optB88-vdW//rev-vdW-DF2 run on reaction RhCl(CO)2* → RhCl(CO)* + CO* on Si-terminated MnP-type RhSi(011) (axes b < a < c) precovered with 3.8 N(CH3)2 per nm², 1.58 nm² cell (remark: the same calculation in rev-vdW-DF2 missed its lab check on clean surfaces' barriers) finished: forward activation barrier from the adsorbed reactant = 0.97 eV, transition-state energy relative to the gas-phase reactant = -2.37 eV, ETS(covered) − ETS(clean), both relative to the gas phase = 0.68 eV
r2SCAN+rVV10//rev-vdW-DF2 run on (CH3)3CNH2(a) → (CH3)3CNH(a) + H(a) on the Mo(110) surface with a preadsorbed bromine density of 5.3 atoms/nm², 1.12 nm² cell (remark: the same calculation in rev-vdW-DF2 missed its lab check on clean surfaces' barriers; the layer rearranges into a higher form than its reference, and a lower one may exist) finished: forward activation barrier from the adsorbed reactant = 1.13 eV, ETS(covered) − ETS(clean), both relative to the gas phase = 0.83 eV
r2SCAN+rVV10//rev-vdW-DF2 run on the reaction CH2OH* → CH2* + OH* on Ir(100) (remark: the same calculation in rev-vdW-DF2 missed its lab check) finished: forward activation barrier from the adsorbed reactant = 0.60 eV
RPBE//rev-vdW-DF2 run on SiHCl3* dissociation to SiHCl2* + Cl* on the (112) face of Si-terminated tetragonal WSi2 carrying 9.6 CO per nm², 1.24 nm² cell (remark: the surface itself rearranges; the layer rearranges into a lower form than its reference; the layer has a lower arrangement that the search missed; counts from the reactant's rearranged layer; the top may be too high, as its layer is in a higher form than the reactant's; the search may have missed a lower arrangement of the layer; may include a further rebuilding of the surface; the layer is metastable; the reactant is unbound in this method, so this means little) finished: forward activation barrier from the adsorbed reactant = 2.01 eV
r2SCAN+rVV10//rev-vdW-DF2 run on reaction SiH3N(CH3)2* → N(CH3)2* + SiH3* on Si-terminated IrSi(011) (axes b < a < c) precovered with 2.5 CH2CHCH2 per nm², 1.57 nm² cell (remark: the same calculation in rev-vdW-DF2 missed its lab check on clean surfaces' barriers; the layer rearranges into a higher form than its reference, and a lower one may exist; it may split as it lands; the path may rise further; only an estimate, as no saddle converged) finished: forward activation barrier from the adsorbed reactant = 0.39 eV
r2SCAN+rVV10//rev-vdW-DF2 run on reaction Rh(MeCp)(chd)* → Rh(cyclo[CH2CHCHCHCHCH])(MeCp)* + H* on Rh(211) precovered with 7.3 CO per nm², 1.78 nm² cell, chd: 1,3-cyclohexadiene (remark: the same calculation in rev-vdW-DF2 missed its lab check on clean surfaces' barriers; the barrier may be too low, as DFT didn't follow the whole path; the slab's lower magnetic state isn't used) finished: forward activation barrier from the adsorbed reactant = 0.75 eV, transition-state energy relative to the gas-phase reactant = -2.15 eV
rev-vdW-DF2 run on conversion of the ring species cyclo[CCH2CHCHCH]* to cyclo[CCHCHCHCH]* with release of H* onto Hf/N-terminated HfN(100) (remark: this method missed its lab check) finished: forward activation barrier from the adsorbed reactant = 0.73 eV
optB88-vdW//rev-vdW-DF2 run on reaction Co(acac)3* → Co(CH3C(O)CHC(CH2)O)(acac)2* + H* on Si-terminated CoSi2(111) precovered with 16.1 Si per nm², 1.49 nm² cell, acac: acetylacetonate (remark: the same calculation in rev-vdW-DF2 missed its lab check on clean surfaces' barriers) finished: forward activation barrier from the adsorbed reactant = 2.05 eV, transition-state energy relative to the gas-phase reactant = 0.10 eV
optB88-vdW//rev-vdW-DF2 run on reaction Hacac* → acac* + H* on Al/Cu-terminated η2-CuAl(001) (axes b < c < a), Hacac: acetylacetone (enol), acac: acetylacetonate (remark: the same calculation in rev-vdW-DF2 missed its lab check; the surface itself rearranges) finished: forward activation barrier from the adsorbed reactant = 0.75 eV, transition-state energy relative to the gas-phase reactant = -1.86 eV
r2SCAN+rVV10//rev-vdW-DF2 run on reaction RuCp2* → Ru(Cp)* + (Cp)* on Al-terminated RuAl(100) precovered with 6.2 CH3 per nm², 1.61 nm² cell (remark: the same calculation in rev-vdW-DF2 missed its lab check on clean surfaces' barriers; the saddle has no imaginary mode on a rigid slab; a lower path may have been missed; DFT didn't follow the whole path) finished: forward activation barrier from the adsorbed reactant = 2.44 eV, transition-state energy relative to the gas-phase reactant = 1.62 eV
optB88-vdW//rev-vdW-DF2 run on bond scission in SiClF* yielding SiCl* + F* on Si-terminated HfSi(210) (axes chosen so that b < c < a) (remark: the same calculation in rev-vdW-DF2 missed its lab check) finished: forward activation barrier from the adsorbed reactant = 0.36 eV
optB88-vdW//rev-vdW-DF2 run on MoO2Br(ads) → MoOBr(ads) + O(ads) on tetragonal MoSi2(110) (Mo/Si termination) (remark: the same calculation in rev-vdW-DF2 missed its lab check; only an estimate, as no saddle converged) finished: forward activation barrier from the adsorbed reactant = 0.32 eV